Simulation summary

[HSE06 on r2SCAN+rVV10 geometries] perovskite SrTiO₃ with 1 Al_Ti and 1 Nb_Ti substitutions in 8 formula units, lowest arrangement found, stress-free, space group Pm (remark: not checked against measurements): calculated energy gap = 3.38 eV
[harmonic transition-state theory on RPBE//rev-vdW-DF2] the reaction cyclo[CH(SiI)CHCHCHCH]* → (Cp)* + SiI* on Ni-terminated δ-Ni2Si(100) (axes b < a < c) (remark: a bond is so stretched that an adsorbate may be little more than its pieces): log₁₀(k_−1/s⁻¹), reverse step, per site with θ = 1 for each reacting adsorbate, T = 300 °C = 6.6